Simulation summary

Q: What does PBEsol give for the band of the O-H stretch of hydrogen-bonded OH bonded to Hf and Si (one mode per cell) at the reacting site before the step O-H* + O-HfI3* → (O)2HfI2* + HI (earlier: HfI4 binds at O-H and loses I as HI) on amorphous SiO2 with 4.1 OH/nm² (computational cell 1.5 nm² in area) (remark: one small patch, and a learned potential made the glass)?
A: The avg. bond length (stretching bonds) is 0.996 Å.